{"formula": "gas-phase ion-pair dissociation e⁻ + RuF2(CO)2 → RuF(CO)2⁺ + F⁻ + e⁻", "xc": "ωB97M-V//ωB97X-D3(BJ)", "remark": "not checked against measurements; a ground state's spin is unsure", "thermochemical threshold at 0 K [eV]": 8.94}
{"formula": "gas-phase dissociative ionization e⁻ + MnCp(NH2) → Mn(NH2) + Cp⁺ + 2 e⁻", "xc": "PBE0-D3(BJ)//ωB97X-D3(BJ)", "remark": "not checked against measurements; a ground state's spin is unsure", "thermochemical threshold at 0 K [eV]": 11.55}